DFT results

At the PET-OMAD-S (machine-learned potential) level, GaAl2BAs4 (No. 38) (remark: without LO-TO splitting) shows a highest optical phonon frequency at Γ of 532 cm⁻¹.
According to r2SCAN+rVV10, In2CdF4 (No. 139) (+3.6% biaxial strain in the (001) plane) (remark: without LO-TO splitting) has a highest optical phonon frequency at Γ of 361 cm⁻¹.
At the PBEsol level, ordered In0.6Al0.4Sb (No. 119) (remark: without LO-TO splitting) shows a highest optical phonon frequency at Γ of 312 cm⁻¹.
At the PBEsol level, Ti5Pb (No. 65) (remark: without LO-TO splitting) shows a highest optical phonon frequency at Γ of 276 cm⁻¹.